First-principles data

We ran r²SCAN on Ag20Bi3TcF32 [I-4, #82] and found that its ρ is 7.42 g/cm3, its formation energy with respect to competing phases is 44 meV atom⁻¹ and its cohesive energy Ec is 3.30 eV atom⁻¹.
When LiY3Zn4 [Im-3m, #229] is calculated with r²SCAN, the ρ is 5.16 g/cm3, the formation energy with respect to competing phases is 53 meV atom⁻¹, the cohesive energy Ec is 2.79 eV atom⁻¹ and the density of states at the Fermi level is 0.44 per eV per atom.
When WSiO5 [P4/n, #85] is calculated with r2SCAN+U+rVV10, the ρ is 5.97 g/cm3 and the formation energy with respect to competing phases is 15 meV atom⁻¹.
We ran r2SCAN+rVV10 on KTlTe2 [I4/mcm, #140] and found that its ρ is 6.04 g/cm3, its formation energy with respect to competing phases is 6 meV atom⁻¹ and its cohesive energy Ec is 2.73 eV atom⁻¹.
We ran r²SCAN on CaB6 [Pm-3m, #221] and found that its ρ is 2.46 g/cm3, its cohesive energy Ec is 6.08 eV atom⁻¹ and its density of states at the Fermi level is 0.015 per eV per atom. In experiments on it, the density is 2.43 g/cm³ (D2_1).
When ScTe [Fm-3m] is calculated with r2SCAN+rVV10, the ρ is 5.70 g/cm3, the cohesive energy Ec is 4.65 eV atom⁻¹ and the density of states at the Fermi level is 0.726 per eV per atom. Experimentally, ScTe (hexagonal, P63/mmc) has a density of 5.65 g/cm³ (298 K).
We ran r2SCAN+rVV10 on Heusler Ni2NbSn and found that its ρ is 9.49 g/cm3, its formation energy with respect to competing phases is 70 meV atom⁻¹, its cohesive energy Ec is 5.24 eV atom⁻¹ and its density of states at the Fermi level is 0.51 per eV per atom. When it is measured, the density is 9.34 g/cm³ (AlCu2Mn type, powder, X-ray density).
When Zn2O(SeO3) [P213, #198] is calculated with r²SCAN, the ρ is 4.96 g/cm3, the formation energy with respect to competing phases is 34 meV atom⁻¹ and the cohesive energy Ec is 3.67 eV atom⁻¹.
When Fe6CoZn [P4/mmm] is calculated with r²SCAN, the ρ is 8.05 g/cm3, the formation energy with respect to competing phases is 26 meV atom⁻¹, the cohesive energy Ec is 4.32 eV atom⁻¹ and the density of states at the Fermi level is 0.43 per eV per atom.
We ran r²SCAN on Ra3AcHf2Zr2O12 [Pn-3m, #224] and found that its ρ is 9.06 g/cm3, its formation energy with respect to competing phases is 33 meV atom⁻¹, its cohesive energy Ec is 6.83 eV atom⁻¹ and its density of states at the Fermi level is 0.19 per eV per atom.
We ran GGA-PBEsol on orthorhombic YFeO3 [Pnma] and found that its ρ is 5.84 g/cm3 and its formation energy with respect to competing phases is 9 meV atom⁻¹. Measurements on it find a density of 5.667 g/cm³ (perovskite, from unit-cell volume).
When NdYZn2As2O2 [R3m, #160] is calculated with r²SCAN, the ρ is 6.26 g/cm3 and the formation energy with respect to competing phases is 15 meV atom⁻¹.